DFT results

[MACE-MPA-0+D3(BJ) (machine-learned potential)] GaN, -3% (11-20) biaxial strain: softest optical mode frequency at q = 0 (negative if unstable) = 130.6 1/cm
[PET-OMat-S (machine-learned potential)] V2SnSiH2 [Pmm2, #25]: softest optical mode frequency at q = 0 (negative if unstable) = -236.7 1/cm
[MACE-MPA-0 (machine-learned potential)] InGaPSb [R3m, #160], -0.75% (0001) biaxial strain: softest optical mode frequency at q = 0 (negative if unstable) = 47.23 1/cm
[PET-OMat-S (machine-learned potential)] VN [P63/mmc, #194], -2% (0001) biaxial strain: softest optical mode frequency at q = 0 (negative if unstable) = 244.5 1/cm